With DFT-HSE06, we obtain for a Zn substitutional on Ga (ZnGa) in beta-gallia (space group C2/m) a transition level above valence band (+1/0) of 0.67 eV, a transition level below conduction band (+1/0) of 3.51 eV, a transition level above valence band (0/-1) of 0.98 eV and a transition level below conduction band (0/-1) of 3.21 eV. In experiments on Ga2O3 (β, C2/m), the defect level above the valence band is 0.79 eV (film, for Zn, deep acceptor, Zn on Ga site, Mg-Zn co-doped, optical absorption). Calculations on C on As's site in CdAs2 (space group I4122) with r2SCAN+rVV10 with HSE06 band edges yield a transition level above valence band (0/-1) of 0.01 eV and a transition level below conduction band (0/-1) of 0.92 eV. With r2SCAN+rVV10 with HSE06 band edges, we obtain for a Li substitutional on Mg (LiMg) in Mg2HgSe3 (space group Cc) (4a (0.0, 0.25, 0.5)) a transition level above valence band (0/-1) of 0.50 eV and a transition level below conduction band (0/-1) of 1.70 eV. Calculations on a F substitutional on Te (FTe) in Rb5LiO2Te (space group P4/mmm) with DFT-HSE06 yield a transition level above valence band (+1/0) of 1.65 eV and a transition level below conduction band (+1/0) of 0.31 eV. With DFT-r2SCAN, we obtain for F on N's site in wurtzite GaN (space group P63mc) a transition level above valence band (+2/0) of 2.09 eV. With DFT-HSE06, we obtain for Zn vacancy in ZnBeSe2 (space group I-42d) a transition level above valence band (-1/-2) of 0.98 eV and a transition level below conduction band (-1/-2) of 2.63 eV. Calculations on a La substitutional on Ba (LaBa) in barium zincate (space group P3121) with DFT-HSE06 yield a transition level above valence band (+1/0) of 3.91 eV and a transition level below conduction band (+1/0) of 0.03 eV. Calculations on F on O's site next to N on O's site in ZrSiO4 (space group I41/amd) with DFT-HSE06 (remark: F_O–N_O(+5) may not be converged; the host may rearrange around F_O–N_O(+5)) yield a transition level above valence band (+5/+2) of 0.89 eV and a transition level below conduction band (+5/+2) of 5.56 eV.